DFT results

| compound | symmetry | method | spin-splitting energy ΔE (VB) [meV] | linear-in-k valence-band spin-splitting parameter [eV Å] | magnitude of the conduction-band spin splitting [meV] | conduction-band spin-splitting constant α [eV Å] |
|---|---|---|---|---|---|---|
| PbTl4Te3 | I4/mcm | r²SCAN+SOC | 0.00 | 0.00 | 0.00 | 0.00 |